First-principles data

| crystal | symmetry | method | computed lowest direct energy gap with spin–orbit effects [eV] |
|---|---|---|---|
| Cs3AuF6 | P4/mnc | r2SCAN | 1.87 |
| HfFeRuSi | F-43m | r2SCAN | 0.62 |
| Hg$_3$HfSe$_2$Cl$_6$ | P$\bar{3}$m1 | r²SCAN+rVV10 | 3.42 |
| PbGaO$_2$Cl | P2$_1$/m | r²SCAN+rVV10 | 3.53 |
| Rb$_2$ZnSbH | P2$_1$/m | r²SCAN+rVV10 | 1.87 |
| CsCaAlTe$_3$ | Cmcm | r²SCAN+rVV10 | 1.52 |
| Cs₂Pb₂USe₆ | C2/m, no. 12 | r²SCAN+rVV10 | 0.74 |
| CsPbInCl$_6$ | P312 | r²SCAN+rVV10 | 4.00 |
| Sr$_2$MgWN$_4$ | Pmmn | r2SCAN | 2.11 |
| CdZrWO$_6$ | P4$_2$nm | r2SCAN | 2.79 |
| Tl$_4$SeIF | P2$_1$/m | r²SCAN+rVV10 | 1.46 |
| KYMgTe$_3$ | Cmcm | r²SCAN+rVV10 | 1.82 |
| SrZnUO$_5$ | C2/c | r2SCAN | 1.75 |
| AgI4 | P1 | r²SCAN+rVV10 | 1.19 |
| RaAg$_2$GeSe$_4$ | I222 | r²SCAN+rVV10 | 0.56 |
| Tl$_2$HgSnCl$_4$ | C2/m | r²SCAN+rVV10 | 1.94 |